First-principles data

Formula; Symmetry; System; Theory; Result
Ag3Pt; Pm-3m; -; AM05; bulk modulus 140 GPa
scandium aluminum nitride Sc2AlN3; #71; strained +6.75% in shear between [001] and [100]; DFT-PBEsol; calculated smallest direct gap 1.498 eV